First-principles data

We ran HSE06 on Ga on As's site near the interface of Al2O3 on cation-terminated In0.5Ga0.5As(001) (8.0 Å into the In0.5Ga0.5As from interface 1, the upper cation-terminated (001) face of In0.5Ga0.5As against Al2O3, at a site bonded to 2 Ga + 2 In) (remark: one site in one model; this method missed its lab check) and found that its energy of the 0/-1 transition level relative to the valence-band edge of In₀.₅Ga₀.₅As is 0.45 eV, its distance below the In₀.₅Ga₀.₅As CBM of the Fermi level at which charge states 0 and -1 have equal formation energy is 0.07 eV, its Fermi level above the amorphous Al₂O₃ VBM at which charge states 0 and -1 have equal formation energy is 2.86 eV and its conduction band minimum of amorphous Al₂O₃ minus the (0/-1) charge transition level is 2.58 eV.

We ran HSE06 on an As vacancy near the interface of pseudomorphic In0.5Al0.5As on In0.5Ga0.5As(001) (0.7 Å into the In0.5Ga0.5As from interface 1, at a site bonded to 1 Al + 1 Ga + 2 In) (remark: one site in one model; one charge is only metastable; this method missed its lab check) and found that its energy of the +1/0 transition level relative to the valence-band edge of In₀.₅Ga₀.₅As is 0.78 eV, its distance below the In₀.₅Ga₀.₅As CBM of the Fermi level at which charge states +1 and 0 have equal formation energy is -0.26 eV, its energy of the +1/0 transition level relative to the valence-band edge of In₀.₅Al₀.₅As is 1 eV, its distance below the In₀.₅Al₀.₅As CBM of the Fermi level at which charge states +1 and 0 have equal formation energy is 0.34 eV, its energy of the +1/-1 transition level relative to the valence-band edge of In₀.₅Ga₀.₅As is 0.74 eV and its distance below the In₀.₅Ga₀.₅As CBM of the Fermi level at which charge states +1 and -1 have equal formation energy is -0.23 eV.

We ran HSE06 on vacant P site near the interface of pseudomorphic In₀.₅Ga₀.₅As on InP(001) (d = 2.3 Å from interface 1 into InP, NN: 4 In) (remark: one site in one model; one charge is only metastable; this method missed its lab check) and found that its energy of the +3/+2 transition level relative to the valence-band edge of In₀.₅Ga₀.₅As is -0.01 eV, its distance below the In₀.₅Ga₀.₅As CBM of the Fermi level at which charge states +3 and +2 have equal formation energy is 0.52 eV, its energy of the +3/+2 transition level relative to the valence-band edge of InP is 0.45 eV, its distance below the InP CBM of the Fermi level at which charge states +3 and +2 have equal formation energy is 0.87 eV, its energy of the +3/+1 transition level relative to the valence-band edge of In₀.₅Ga₀.₅As is -0.24 eV and its distance below the In₀.₅Ga₀.₅As CBM of the Fermi level at which charge states +3 and +1 have equal formation energy is 0.76 eV.